YAsS (space group #139) by DFT (r2SCAN) → Re(ε) at 633 nm -1.7, absorptive part ε_2 of the complex permittivity for 633 nm light 3.8
CaRh3 (space group C2/m) by DFT (r2SCAN) → intraband plasma frequency 3.04 eV, r.m.s. Fermi speed 2.39 ×10⁵ m/s, interconnect figure of merit ρλ 14.9 ×10⁻¹⁶ Ω m², min. plasma freq. 1.96 eV, maximum plasma energy ħω_p 3.49 eV, product of resistivity and electron mean free path along the most favourable axis 11.8 ×10⁻¹⁶ Ω m²
Ti2RhPdAl2 (space group #187) by DFT (r2SCAN) → minimum Ti–Ti interatomic distance 2.52 Å, shortest Pd–Al bond length 2.56 Å, shortest Rh–Al bond length 2.56 Å
Li3PaSn2Te6 (space group #12) by r2SCAN+rVV10 → ΔE_hull 15 meV atom⁻¹, cohesive energy (E_coh) 3.61 eV per atom, crystallographic density D_x 5.97 g/cm^3, ΔH_f (incl. SOC) -0.809 eV per atom
Ca2Rh4AlSi3 (space group #115) by DFT (r2SCAN) → incompressibility 138 GPa
Pd6SnSbTe (space group #107) by DFT (r2SCAN) → atomic volume 18.8 A^3/atom
RbLiCrCl6 (space group #5) by r2SCAN+U+rVV10 → electron effective mass at 2° from the normal to the bc plane 0.93 m_e, effective mass of electrons along the crystallographic b axis 5.6 m_e, electron m* at 2° relative to the c axis 32 m_e
Y2IrIn (space group #123) by DFT (r2SCAN) → Y 4d orbital occupancy per atom 2.1, barycentre of the filled part of the Y 4d band referenced to the Fermi energy -2.64 eV, Ir 5d orbital occupancy per atom 8.0, barycentre of the filled part of the Ir 5d band referenced to the Fermi energy -2.76 eV, In 5s orbital occupancy per atom 1.2, barycentre of the filled part of the In 5s band referenced to the Fermi energy -5.74 eV
C8H12O2 (space group #14) by r2SCAN+rVV10 → electron effective mass m_n* (density of states) 0.90 m_e, electron effective density of states (Nc) at room temperature 2.1e+19 cm⁻³, energy difference between the first and second conduction bands 0.39 eV, valence-band hole effective mass 4.6 m_e, hole density-of-states effective mass 5.2 m_e, N_v at room temperature 3e+20 cm⁻³
ScZr2Al (space group #139) by DFT (r2SCAN) → E_form -0.26 eV per atom
Hf3CS3 (space group #11) by DFT (r2SCAN) → incompressibility 98 GPa
KNa2AlH6 (space group #146) by DFT (r2SCAN) → splitting of the top two valence bands 0.00 eV
Y8InSb3Te4 (space group R-3m) by r2SCAN+rVV10 → color coordinate L* 64, CIELAB a* (+ red, − green) -4, CIE b* -1, CIE 1976 a,b chroma 4
Sr2AgZn2 (space group #12) by DFT (r2SCAN) → Ag 4d orbital occupancy per atom 9.9, barycentre of the filled part of the Ag 4d band referenced to the Fermi energy -5.12 eV, Zn 3d orbital occupancy per atom 10, barycentre of the filled part of the Zn 3d band referenced to the Fermi energy -7.42 eV
SrIrSi2 (space group #63) by DFT (r2SCAN) → mean atoms-in-molecules (AIM) basin volume for Sr 17.4 Å^3, mean atoms-in-molecules (AIM) basin volume for Ir 26.1 Å^3, mean atoms-in-molecules (AIM) basin volume for Si 17.5 Å^3
CsAcVS4 (space group #11) by hybrid DFT (HSE06) → computed minimum direct band gap 1.90 eV, computed E_g (with SOC) 1.90 eV
KSrHgSb (space group #216) by r2SCAN shifted to the HSE06 gap + SOC → absorption coefficient at 589 nm from direct transitions 79 per μm, ideal solar cell efficiency for a 0.5 μm thick absorber with direct absorption only 30.1 %
Mn5PdS8 (space group F-43m) by DFT (r2SCAN) → mean Bader effective charge Q_B of Mn 1.31 e, mean Bader effective charge Q_B of Pd 0.34 e, mean Bader effective charge Q_B of S -0.86 e
Ga2GeSb (space group #122) by r2SCAN+rVV10 → shortest Ga–Ge bond length 2.45 Å, shortest Ga–Sb bond length 2.65 Å
rhodium orthovanadate (RhVO4) (space group #63) by DFT (r2SCAN) → Pugh's ratio B/G 1.91, longitudinal elastic wave velocity (v_l) 6.01 km s⁻¹, transverse sound velocity 3.33 km s⁻¹, Debye velocity 3.71 km s⁻¹, T_D 483 K, κ_min 1.3 W m-1 K-1
platinum monoboride (PtB) (space group #164) by DFT (r2SCAN) → density of electronic states at ε_F 0.083 per eV per atom
Sr2CdNpO6 (space group #14) by DFT (r2SCAN) → absolute local spin moment on Np including SOC 0.95 Bohr magnetons
Na2Hf(BO3)2 (space group #148) by DFT (r2SCAN) → sodium electric field gradient (V_zz) 0.33 ×10²¹ V/m², EFG asymmetry parameter η at the Na site 0.00, size of the Na NMR quadrupolar coupling C_Q 0.826 MHz, highest pure quadrupole resonance frequency of sodium 0.413 MHz, hafnium electric field gradient (V_zz) -7.44 ×10²¹ V/m², EFG asymmetry parameter η at the Hf site 0.00
Hf2CuB2 (space group Cmmm) by DFT (r2SCAN) → minimum B–B interatomic distance 1.79 Å, shortest Hf–B bond length 2.47 Å, shortest Cu–B bond length 2.48 Å